{"formula": "adsorbate-free β-Si₃N₄(101̄0)", "case": "surface Si atom (bonded to 3 N, and to N of the adsorbate; 0.2 Å above the adsorbate-free surface's top heavy atom) beside intact adsorbed NH3, at a coverage of 0.76/nm²", "xc": "PBEsol ΔSCF on r2SCAN+rVV10 geometries", "remark": "its lab check passed, but had no case like this", "Si 2p3/2 BE (vs. E_vac of the adsorbate-free surface, one-point calibration to experiment) [eV]": 108.17, "Si 2p3/2 chemical shift referenced to the substrate's own Si 2p3/2 line [eV]": 0.90}
{"formula": "(101) surface of α-cristobalite SiO₂ with 4.9 Q³ silanols/nm²", "case": "band of the Mo-O stretch of O bonded to Mo and Si (mixed with the Si-O stretch of O bonded to Mo and Si; one mode per cell) at the reacting site after the step O-MoCl4* + AlMe3 → O-MoMeCl3* + AlMe2Cl (earlier: MoCl5 binds at O-H and loses Cl as HCl), cell area 1.6 nm²", "xc": "rev-vdW-DF2", "remark": "the product may have lower forms", "d_avg of the bonds involved in the stretching mode [Å]": 1.808}
{"formula": "θ-CuAl₂(001)/WC-type TaN(0001) coincidence interface with Al and Ta terminations respectively, Mn on an Al site", "case": "areal solute density 1/1.08 nm⁻², commensurate 3:15 surface cells, θ = 15°, ε(TaN) = 0.1%, -3.7%", "xc": "PBEsol", "remark": "the same calculation in r2SCAN missed its lab check; an idealized interface, with no sites tried inside the TaN; the fracture surfaces are metastable; the conductor would break within itself first", "solute-induced change in the work of separation per solute atom in the Rice-Wang model, solute on the CuAl₂ side after fracture (negative = embrittling) [eV]": -1.50}
{"formula": "Al/Au(111) (single adatom, 1.5% biaxial tensile strain)", "xc": "transition-state theory on r2SCAN+rVV10", "remark": "not checked against measurements; the adatom is metastable, as it's lower once it enters or rearranges the surface", "site-to-site jump frequency per path along the easiest direction at 25 °C [s⁻¹]": 1.5e+11}
{"formula": "diamond-cubic Ge", "case": "(C_Ge–Vac_Ge) defect complex, at the measured lattice, charge -3, spin 1/2, about Cs symmetry, nucleus: C with 3 Ge at 1.99 to 2.00 Å, part of the defect and with the most spin", "xc": "HSE06", "smallest-magnitude principal value of the ¹³C hyperfine tensor [MHz]": 44.7, "principal ¹³C hyperfine coupling constant of intermediate magnitude [MHz]": 44.9, "largest-magnitude principal component of the carbon-13 HFC tensor [MHz]": 203, "core-polarization contribution to the ¹³C isotropic hyperfine coupling constant [MHz]": -64.6}
{"formula": "RuO₂", "sg": "P4₂/mnm, tetragonal", "case": "sulfur diffusing interstitially, fastest diffusion direction, nearly isotropic, p(H₂S) = p(H₂) = 1 bar, assuming a dilute solution and no compound formation", "xc": "r2SCAN + harmonic transition-state theory", "remark": "not checked against measurements; run without spin, though r2SCAN would give the crystal moments; a lower path may have been missed", "log10 permeability in atoms/(m·s) at 100 °C": -52.6, "log10 permeability in atoms/(m·s) at 400 °C": -20.5, "log10 permeability in atoms/(m·s) at 800 °C": -5.5}
{"formula": "CdSe", "sg": "P6₃mc, hexagonal", "case": "wurtzite, uniaxial tension along [101̄0], all other stress components relaxed", "xc": "r2SCAN", "[1̄21̄0] lateral strain at a longitudinal tensile strain of 1% [%]": -0.5, "[1̄21̄0] lateral strain at a longitudinal tensile strain of 2.5% [%]": -1.2, "[1̄21̄0] lateral strain at a longitudinal tensile strain of 5% [%]": -2.2, "[1̄21̄0] lateral strain at a longitudinal tensile strain of 7.5% [%]": -3.1, "[1̄21̄0] lateral strain at a longitudinal tensile strain of 10% [%]": -3.9, "[1̄21̄0] lateral strain at a longitudinal tensile strain of 12.5% [%]": -4.5}
{"formula": "amorphous In-Ga oxide (In:Ga = 1:2)", "case": "O atom (bonded to 1 In and 2 Ga; 2.75 Å from the defect) at an O vacancy holding one H (charge -1; as H on metal; the missing O was bonded to 2 Ga; nearest metals Ga at 1.4 Å, Ga at 1.7 Å, Ga at 2.6 Å, In at 2.9 Å and In at 3.5 Å)", "xc": "r2SCAN", "remark": "such values missed their lab check; a learned potential made the glass; metals trap two of the electrons, and in HSE06 such forms are almost never as stable as charge +1", "oxygen-17 quadrupolar coupling C_Q [MHz]": 5.31, "electric-field-gradient (EFG) asymmetry η": 0.55}
{"formula": "hydroxylated α-Al2O3(0001), with 15.3 bridging OH per nm²", "case": "N atom (bonded to 2 C and Ta; accepting an H bond from O; one of 3 alike) of intact adsorbed Ta(NtBu)(NMe2)3, coverage 0.73 per nm²", "xc": "r2SCAN+rVV10", "bonded N–C distance [Å]": 1.46, "bonded N–Ta distance [Å]": 2.04, "acceptor···H separation in the H bond accepted from O–H [Å]": 1.91, "z coordinate relative to the highest non-hydrogen atom of the slab without adsorbate [Å]": 2.7}
{"formula": "W(110) surface with a 1/2 ML (2×1) oxygen overlayer in threefold sites", "case": "surface W atom (bonded to O and 10 W, and to N of the adsorbate; 1.1 Å below the adsorbate-free surface's top heavy atom; one of 2 alike) beside the adsorbed product of the step N2H4 → NHNH2* + H* (N2H4 dissociates at a bond to H), at a coverage of 0.88/nm²", "xc": "r2SCAN on r2SCAN+rVV10 geometries", "remark": "the product may have lower forms", "W Bader charge (ground state) [e]": 0.53, "net Bader charge of the core-ionized tungsten atom, core-hole charge included [e]": -0.02}
{"formula": "polar orthorhombic HfO₂", "sg": "Pca2₁, orthorhombic", "case": "point defect La_Hf, q = +1, S = 1, approximate C1 symmetry", "xc": "HSE06", "remark": "a lower, rearranged state exists; the defect's images may have set the spin's place; the electron may be partly the host's own", "net unpaired spin on all hafnium atoms combined [electrons]": -0.06, "net unpaired spin on all lanthanum atoms combined [electrons]": 0.04, "net unpaired spin on all oxygen atoms combined [electrons]": 2.02}
{"formula": "Si-C bond-breaking step in the wet etch of Si(OSiH₃)(OH)₂-CH₃ (cluster model of an organosilicate low-k dielectric) by aqueous OH⁻ with N(CH₃)₄⁺", "case": "associative mechanism, 3 additional explicit waters, preformed etchant complex at 1 mol/L", "xc": "PBE0-D3(BJ)/SMD//B3LYP-D4", "remark": "this method missed its lab check; B3LYP-D4 and ωB97M-V disagree, so the saddle may be misplaced", "Gibbs free energy of activation ΔG‡ at 25 °C for the greatest climb from the reactants or any previously reached minimum [kJ mol⁻¹]": 136.2, "base-10 logarithm of the per-bond Eyring rate in s⁻¹ at 25 °C and a pre-associated etchant concentration of 1 mol L⁻¹": -11.1}
{"formula": "amorphous oxide of In and Zn in the atomic ratio 1:2", "case": "Zn atom (bonded to 4 O; 2.73 Å from the defect) at an O vacancy with one H 2.5 Å away (charge -1; as H on metal; the missing O was bonded to 1 In and 3 Zn; the metals nearest to the vacant site are In at 1.6 Å, Zn at 1.8 Å, Zn at 1.8 Å, Zn at 2.1 Å and In at 3.4 Å)", "xc": "r2SCAN", "remark": "such values missed their lab check; a learned potential made the glass; it may ionize in a larger cell; metals trap two of the electrons, and in HSE06 such forms are almost never as stable as charge +1", "electric quadrupole interaction constant C_Q(⁶⁷Zn) [MHz]": 23.9, "electric-field-gradient (EFG) asymmetry η": 0.83}
{"formula": "reaction NH* + O* → OH* + N* on Hf/N-terminated HfN(100)", "xc": "optB88-vdW//rev-vdW-DF2", "remark": "the same calculation in rev-vdW-DF2 missed its lab check", "E_TS − E_IS, with the reactants adsorbed separately as the initial state [eV]": 1.01}
{"formula": "amorphous oxide of In and Zn in the atomic ratio 1:5", "case": "In atom (bonded to 5 O at 2.07 to 2.32 Å), sample 4, generated by quenching, no defect introduced", "xc": "HSE06 on r2SCAN geometries", "remark": "such values missed their lab check, which had only other elements; a learned potential made the glass", "nuclear quadrupole interaction constant C_Q(¹¹⁵In) [MHz]": -293}
{"formula": "clean (110)-oriented GaSb surface", "case": "reaction Ga(CH3)3(g) → Ga(CH3)2* + CH3* (dissociative adsorption; Ga(CH3)2 goes to the Sb atom and CH3 to the Ga atom) at two bonded surface atoms (bare Ga and bare Sb), 1.58 nm² surface cell", "xc": "r2SCAN+rVV10", "TS distance between the Ga and Sb atoms that become bonded [Å]": 2.70, "TS distance between the C and Ga atoms that become bonded [Å]": 2.08, "transition-state interatomic distance of the Ga–C bond broken in the reaction [Å]": 2.46, "lower bound on ν_imag at the transition state [cm-1]": 28}
{"formula": "pristine (111) facet of Ni", "case": "ordered monolayer of the thiol C8H18S (R-SH → RS* + ½ H2, R = octyl), grafting density 3.85 molecules/nm², 1 per simulation cell", "xc": "BEEF-vdW on rev-vdW-DF2 geometries", "remark": "this kind of calculation missed its lab check; such changes were mostly too negative", "change in work function after coating (Δφ) [eV]": -1.19}
{"formula": "Ge(001)–HfO₂ interface", "case": "Ge atom (bonded to 1 F at 1.72 Å, 1 O at 1.85 Å and 2 Ge at 2.46 to 2.50 Å; bonded to the added F; 0.6 Å into the Ge from the interface) at a Ge dangling bond (backed by two Ge and one O) with added F (charge 0; 0.2 Å into the amorphous HfO2 from the interface) in a stack", "xc": "r2SCAN ΔSCF on HSE06 geometries", "remark": "atoms' shifts narrowly missed their lab check; one small model of the interface", "ΔBE(Ge 2p) vs. the interior mean of defect-free Ge [eV]": 1.33}
{"formula": "SnF4(001)", "case": "reaction Sn* + 4 F* + CH3CN(g) → Sn vacancy + SnF4(CH3CN)(g) at a top Sn atom (originally bonded to 6 F), 1.65 nm² cell", "xc": "rev-vdW-DF2//r2SCAN+rVV10", "remark": "not checked against measurements", "overall ΔE per removed atom [eV]": 2.56}
{"formula": "monoclinic ZrO2", "sg": "P21/c", "case": "Pd on Zr's site, charge +2, spin 1, about C1 symmetry, nucleus: O with 1 Pd at 1.99 Å and 2 Zr at 2.33 to 2.45 Å, with the most spin", "xc": "PBEsol on HSE06 geometries", "remark": "a lower, rearranged state exists", "¹⁷O isotropic hyperfine coupling constant [MHz]": -13.4, "anisotropic part b of the ¹⁷O hyperfine interaction (A∥ = a_iso + 2b) [MHz]": -35.5, "eQV_zz/h at the ¹⁷O nucleus [MHz]": -3.99, "spin density integrated over the atom's Voronoi cell [electrons]": 0.622}
{"formula": "gaseous Ge(NH2)(dmamp)", "case": "name: amido(1-dimethylamino-2-methyl-2-propoxo)germanium", "xc": "B2GP-PLYP-D3(BJ)//ωB97X-D3(BJ)", "remark": "not checked against measurements", "ionization energy without geometry relaxation [eV]": 7.54, "adiabatic ionization energy [eV]": 6.99}
{"formula": "B4 ZnO", "case": "(Cu_Zn–Ga_Zn) defect complex, charge +1, spin 1/2, about C1 symmetry, nucleus: O with 1 Cu at 1.92 Å and 3 Zn at 1.95 to 2.00 Å, 1.92 Å from the atom with the most spin", "xc": "HSE06", "¹⁷O isotropic hyperfine coupling constant [MHz]": -13.7, "anisotropic part b of the ¹⁷O hyperfine interaction (A∥ = a_iso + 2b) [MHz]": -9.59, "eQV_zz/h at the ¹⁷O nucleus [MHz]": -0.79, "EFG asymmetry (V_xx − V_yy)/V_zz": 0.67, "spin density integrated over the atom's Voronoi cell [electrons]": 0.051, "site-projected net spin of s character (PAW sphere) [electrons]": 0.002}
{"formula": "CH₃CH(CH₃)NCHCNCH(CH₃)CH₃/CoSi₂(110) with mixed Co/Si termination", "xc": "RPBE//rev-vdW-DF2", "remark": "the same calculation in rev-vdW-DF2 missed its lab check", "ΔE_form with CH₄, NH₃ and H₂ gases as the energy reference [eV]": 9.05}
{"formula": "elementary step SiH₃CH₃* → CH₃* + SiH₃* on the Si-terminated C54-TiSi₂(111) slab bearing 4.4 CH₃CH(CH₃)O species per nm²", "case": "surface cell area 1.36 nm²", "xc": "RPBE//rev-vdW-DF2", "remark": "not checked against measurements; the surface itself rearranges; the layer rearranges into a lower form than its reference; an adsorbed state may be short-lived; the layer rearranges into a higher form than its reference, and a lower one may exist; the layer has a lower arrangement that the search missed; the search may have missed a lower arrangement of the layer", "reaction energy for separately adsorbed reactants and products [eV]": 2.39}
{"formula": "zinc-blende InP", "case": "point defect Re_In, lowest-energy configuration for each charge state", "xc": "r2SCAN", "triply degenerate eigenvalue of the elastic dipole tensor (q = 0, > 0 for dilatation of the crystal) [eV]": -6.2}
{"formula": "NbB₂", "sg": "P6/mmm, hexagonal", "case": "vacancy-mediated gallium diffusion, substitutional on the Nb site, paired with V_Nb", "xc": "PBEsol on r2SCAN geometries", "remark": "the same calculation in r2SCAN missed its lab check", "Q at fixed vacancy concentration [eV]": 4.54}
{"formula": "InAs (F-43m) with Mn on 3.12% of the In sites (5.6×10²⁰ cm⁻³)", "case": "periodic array of neutral dopants, at the undoped r2SCAN+rVV10 lattice, no spin-orbit coupling", "xc": "LAK on r2SCAN geometries", "remark": "not checked against measurements", "E_F depth below E_V (undoped host in the RBA, same hole density p) [eV]": 0.176, "rigid-band density of states at the Fermi level of the undoped host at the same hole concentration [per eV per cm³]": 4.9e+21}
{"formula": "germanium ad-atom on a single freestanding sheet of 2H-phase MoTe₂", "xc": "dielectric-dependent range-separated hybrid r2SCAN", "remark": "the defect holds the carrier little better than the perfect sheet does; a charge is only barely stable; such values missed their lab check", "(-1/0) charge transition level above the VBM [eV]": 1.82, "(-1/0) charge transition level below the CBM [eV]": 0.08, "(0/-1) charge transition level relative to the vacuum level [eV]": -3.58}
{"formula": "an O vacancy with added H near the interface of Al2O3 on GaN(0001)", "case": "4.8 Å into the amorphous Al2O3 from interface 1, the Ga face, (0001), of GaN against Al2O3", "xc": "r2SCAN", "remark": "one site in one model; shallow levels aren't counted; the passivant doesn't stay bonded at the defect; includes a wider rearrangement of the stack", "lowest-energy charge state with the Fermi level at the GaN valence band edge [e]": 3, "stable defect charge state at E_F = E_C of GaN [e]": 1}
{"formula": "cubic SrTiO3", "sg": "Pm-3m", "case": "interstitial Mn", "xc": "r2SCAN", "remark": "this charge state isn't settled", "Bader charge of the Mn atom in charge state +7 [e]": 1.90, "Bader charge of the Mn atom in charge state +5 [e]": 1.85}
{"formula": "amorphous MgSiO₃ network", "case": "one Kr atom, deepest energy well in a single cell, centered 2.3 Å from the closest atom of the undisturbed matrix, with a closest contact of 2.71 Å between Kr and O", "xc": "r2SCAN on r2SCAN+rVV10 geometries", "remark": "not checked against measurements; a learned potential made the glass", "gas insertion energy E_ins (w.r.t. the free gas, negative for binding) [eV]": 1.45}
{"formula": "Mo", "sg": "Im3̄m, cubic", "case": "randomly placed Zr atoms on Mo sites, 3.0 for every 100 atomic sites of the perfect crystal", "xc": "LDA on PBEsol geometries", "electronic density of states at the Fermi energy, N(E_F) [states/(eV atom)]": 0.54}